Within r2SCAN+rVV10, monoclinic FeCH3PO3·H2O (#4) (remark: without LO-TO splitting) is found to have a maximum zone-center phonon frequency (no LO-TO splitting) of 3648 cm^-1.

Within r²SCAN, orthorhombic intermetallic Cs2HgPb (#63) (remark: without LO-TO splitting) is found to have a maximum zone-center phonon frequency (no LO-TO splitting) of 133 cm^-1.

tetragonal ErSF (#129) was studied in r²SCAN (remark: without LO-TO splitting), where its maximum zone-center phonon frequency (no LO-TO splitting) equals 379 cm^-1.

Within r2SCAN+rVV10, monoclinic C10H14N8NiO2 (#12) (remark: has imaginary modes; without LO-TO splitting) is found to have a maximum zone-center phonon frequency (no LO-TO splitting) of 3168 cm^-1.